Calculated properties

At the r²SCAN with HSE06 band edges level, O vacancy in SrMoO4 (space group P21/c) (site 4e at 0.12 0.65 0.61) shows a transition level above valence band (+2/+1) of 3.95 eV, a transition level below conduction band (+2/+1) of 1.79 eV, a transition level above valence band (+1/0) of 4.09 eV, a transition level below conduction band (+1/0) of 1.65 eV, a transition level above valence band (0/-1) of 5.27 eV and a transition level below conduction band (0/-1) of 0.48 eV.